{"formula": "RbSb2", "sg": "C2/m", "case": "(001) surface, Sb termination above Rb, from the bulk band edges", "xc": "hybrid DFT (HSE06)", "ionization energy [eV]": 3.58}
{"formula": "β-silicon nitride", "case": "complex of titanium incorporated on the silicon sublattice and germanium incorporated on the silicon sublattice", "xc": "hybrid DFT (HSE06)", "remark": "Ge_Si–Ti_Si(-3) has rearranged away from the named sites; some electrons of Ge_Si–Ti_Si(-3) may be the host's own", "transition level above valence band (-1/-3) [eV]": 5.02, "transition level below conduction band (-1/-3) [eV]": 0.76}
{"formula": "V2GaC", "sg": "P6_3/mmc", "case": "dilute-limit Co incorporation", "xc": "DFT (r2SCAN)", "remark": "it replaces Ga", "heat of solution at saturation [eV]": 0.52, "change of volume [Å³ per solute atom]": -2.1, "solute moment [μB]": 1.9}
{"formula": "HgIn4P4S", "sg": "R3m", "case": "hydrogen in an interstitial position, in the growth regime where the defect forms most readily", "xc": "r2SCAN+rVV10 with HSE06 band edges", "formation energy with Fermi level in mid gap [eV]": 0.98}
{"formula": "double perovskite Ba2DySbO6", "case": "magnesium incorporated on the dysprosium sublattice, in the growth regime where the defect forms most readily", "xc": "r2SCAN with HSE06 band edges", "formation energy with Fermi level in mid gap [eV]": -1.06}
{"formula": "ordered TiGe0.5Si1.5", "sg": "C222_1", "case": "vacancy-mediated silicon self-diffusion, path: the easiest that leads in all three directions", "xc": "r2SCAN on a learned potential's paths", "migration barrier in all three directions [eV]": 0.78}
{"formula": "UNBr", "sg": "P4/nmm", "case": "(001) surface, ending in Br over U, from the bulk band edges", "xc": "hybrid DFT (HSE06)", "ionization energy [eV]": 5.56}
{"formula": "ordered RbZnAs0.5P0.5", "sg": "P-6m2", "case": "antisite phosphorus on the zinc sublattice, 1c (1/3, 2/3, 0), at the chemical potentials most favorable to the defect", "xc": "r2SCAN+rVV10 with HSE06 band edges", "remark": "further charges may be stable", "formation energy with Fermi level at valence band top (charge +1) [eV]": 1.03, "formation energy with Fermi level at valence band top (charge 0) [eV]": 1.47, "formation energy with Fermi level at valence band top (charge -1) [eV]": 2.39}